First-principles data

[r2SCAN+rVV10] Cs2MgBe2Se4 (C2/m): ΔE_f = -1.24 eV/atom
[r2SCAN] Ca2Pd2Ge (Fdd2): ΔE_f = -0.82 eV/atom
[r2SCAN+U] WLi3O4 (No. 2): ΔE_f = -2.27 eV/atom
[r2SCAN] La2Pd4GaP3 (P-4m2): ΔE_f = -1.04 eV/atom
[r2SCAN] Ga2Ba2Ge2As (No. 12): ΔE_f = -0.64 eV/atom
[r2SCAN] Ir3RhSc4 (No. 139): ΔE_f = -1.11 eV/atom
[r2SCAN] Zn2NaRb7O6 (No. 2): ΔE_f = -1.35 eV/atom
[r2SCAN] K2ScCrS4 (P2/m): ΔE_f = -1.62 eV/atom
[r2SCAN] SrGaTcO5 (C2/c): ΔE_f = -2.21 eV/atom
[r2SCAN] RhHfSc2 (No. 123): ΔE_f = -0.45 eV/atom
[r2SCAN] SnSc6P2S3 (No. 12): ΔE_f = -1.72 eV/atom
[r2SCAN+rVV10] SnAuBaNaS4 (No. 82): ΔE_f = -1.08 eV/atom
[r2SCAN] Ca2RhAu (P4/mmm): ΔE_f = -0.56 eV/atom
[r2SCAN] MnTi6Sb2 (No. 189): ΔE_f = -0.38 eV/atom
[r2SCAN] Sn2RuLa (No. 11): ΔE_f = -0.57 eV/atom
[r2SCAN+rVV10] TaTlRb2Se4 (No. 121): ΔE_f = -1.10 eV/atom
[r2SCAN] AgTaWO6 (P-31c): ΔE_f = -2.20 eV/atom
[r2SCAN] RuBaO4Br (No. 12): ΔE_f = -1.53 eV/atom
[r2SCAN] Sn2CuPtLa (No. 119): ΔE_f = -0.68 eV/atom
[r2SCAN] In3Zr4Sc2 (No. 12): ΔE_f = -0.31 eV/atom
[r2SCAN+rVV10] MoO2Cl2·H2O (No. 31): ΔE_f = -1.45 eV/atom [observed: MoO2Cl2(H2O) (phase not stated): formation enthalpy -245.4 kcal/mol (298 K)]
[r2SCAN+rVV10] Au2NaPSe4 (No. 23): ΔE_f = -0.31 eV/atom
[r2SCAN] ZnAgSr (No. 44): ΔE_f = -0.27 eV/atom
[r2SCAN+rVV10] InTbBa2Se5 (No. 36): ΔE_f = -1.94 eV/atom
[r2SCAN] LiAgSn2S4 (Fmm2): ΔE_f = -0.57 eV/atom
[r2SCAN] LiBiBO3 (P-1): ΔE_f = -1.98 eV/atom
[r2SCAN+rVV10] C9H12INO3 (P21): ΔE_f = -0.34 eV/atom
[r2SCAN+U] MnOF (Pm): ΔE_f = -2.36 eV/atom
[r2SCAN] Pt7Ca3B2 (No. 166): ΔE_f = -0.92 eV/atom
[r2SCAN+U] Cs3Mo6O38P10 (No. 2): ΔE_f = -2.40 eV/atom
[r2SCAN] Zn2Rh3La (No. 191): ΔE_f = -0.59 eV/atom
[r2SCAN] Ga3Zn (No. 221): ΔE_f = 0.13 eV/atom